Simulation summary

the product complex of the gas-phase ligand exchange Nb(N(CH3)2)5 + Al(CH3)3 → Nb(N(CH3)2)4(CH3) + Al(N(CH3)2)(CH3)2, singlet | ωB97X-D3(BJ) | Nb-N bond length (bond that breaks during the reaction): 2.37 Å | Nb-N MBO (bond broken on reaction): 0.42 | Al-C bond length (bond that breaks during the reaction): 3.38 Å | Al-C MBO (bond broken on reaction): 0.00 | distance between the Nb and C atoms that become bonded in the reaction: 2.23 Å | Nb-C Mayer bond order (bond formed by the reaction): 1.10